Simulation summary

HSE06 hybrid DFT predicts that CaPbP2Se6 (space group #4) has a computed Eg (direct) of 2.88 eV.
r2SCAN+U gives the zinc nickel fluoride Zn2Ni3F12 (space group #148) a ΔEf of -2.18 eV per atom.
r2SCAN meta-GGA predicts that the zirconium beryllium carbide Zr4BeC4 (space group #156) has a bulk modulus of 218 GPa.
r2SCAN meta-GGA predicts that NaBTeO5 (space group #15) has a computed Eg (direct) of 2.74 eV.
HSE06 hybrid DFT predicts that Li5Nd4LuSe2S8 (space group #166) (remark: 4f levels left out) has a computed Eg (direct) of 3.17 eV and a computed band gap in the presence of spin-orbit coupling of 2.04 eV.
r2SCAN meta-GGA gives CaYPdCu intermetallic (space group #129) a volume per atom of 21.7 Å3/atom.
r2SCAN+U+rVV10 fit to orders, Monte Carlo predicts that the rubidium nickel chromium chloride Rb2NiCrCl6 (space group #139) (transition: Néel) has a Néel temperature from energy mapping of 185 K.
DFT (PBE) gives ZrP2S6 (space group #84) a magnetization M of 0.00 Bohr magnetons per atom.
DFT (PBE) predicts that the molybdenum iron phosphide MoFeP (space group #62) has a volume per atom of 12.1 Å3/atom.
r2SCAN meta-GGA predicts that V3O7 (space group P1) (remark: the magnetic order is undecided) has a magnetization M of 0.10 Bohr magnetons per atom.
DFT (PBE) gives MnPtAu intermetallic (space group #44) a ΔEf of -0.21 eV per atom.
r2SCAN meta-GGA gives LuScZrO5 (space group Cc) a magnetization M of 0.00 Bohr magnetons per atom.
r2SCAN meta-GGA gives SrRhPdAs2 (space group I-4m2) a volume per atom of 19.7 Å3/atom.
HSEsol predicts that Cs2GeI2Br4 (space group #65) has a computed band gap of 1.05 eV.
DFT (PBE) predicts that UOs2 (space group Fd-3m) has a max. atomic moment of 1.46 μB, a saturation magnetisation μ_0M_s of 0.35 T, an abs(P(EF)) of 20 % and an energy gain of the FM state over the most stable alternative spin configuration of 33 meV per magnetic atom.
r2SCAN meta-GGA gives LuPdSn intermetallic (space group #216) a shear modulus μ of 32 GPa and a modulus of elasticity of 86 GPa.
HSE06 hybrid DFT predicts that YCuW2O8 (space group P-1) has a computed Eg (direct) of 2.75 eV, a computed band gap in the presence of spin-orbit coupling of 2.55 eV, a density of 6.90 g/cc and a decomposition energy ΔEd (compound minus competing phases) of 43 meV atom⁻¹.
r2SCAN meta-GGA gives Tl2CdSnTe4 (space group I-42m) a shear modulus μ of 12 GPa and a modulus of elasticity of 31 GPa.
r2SCAN meta-GGA gives the cadmium vanadium fluoride CdVF6 (space group #148) a magnetization M of 0.12 Bohr magnetons per atom.
r2SCAN meta-GGA gives SrCa(CO3)2 (space group #148) a bulk modulus of 75 GPa.
r2SCAN meta-GGA predicts that the lithium strontium tantalum oxide LiSr3TaO6 (space group #167) has a ΔEf of -3.08 eV per atom.
DD-RSH-CAM with spin-orbit coupling gives the barium gallium niobium oxide Ba2GaNbO6 (space group #225) a computed DD-RSH-CAM direct–fundamental gap difference Eg,dir − Eg of 0.00 eV.
r2SCAN meta-GGA gives the potassium zinc nickel fluoride KZnNiF7 (space group #74) a mass of F2 liberated in step 1 per unit mass of starting material of 3.2 %.
r2SCAN+U gives the silver cobalt fluoride Ag2CoF7 (space group #2) a volume per atom of 17.8 Å3/atom.